Computed values

diamond (Fd-3m) with 0.781% of the C atoms replaced by Ga (1.4×10²¹ cm⁻³), periodically repeated neutral dopants, lattice constants fixed at the undoped r2SCAN values, no SOC; HSE06 on r2SCAN geometries (remark: not checked against measurements; its carriers are neither clearly free nor bound; the valence band edge is ill-defined); calculated centre of gravity of the minority-spin impurity band in the band gap above the top of the valence band: 0.58 eV; calculated lower edge of the spin-down (minority) in-gap impurity band relative to EV: 0.42 eV; calculated upper edge of the minority-spin impurity band in the gap, measured from the valence band maximum: 0.82 eV; filling fraction of the minority-spin dopant-induced band in the bandgap: 56 %; percentage gallium character of the dopant-induced in-gap band in the minority spin channel: 22 %; projection of the spin-down (minority) in-gap impurity band onto the atoms adjacent to Ga: 30 %